First-principles data

KLiTiF6 (P4/nmm), no spin / r2SCAN+U / crystallographic density Dx 2.77 g/cm^3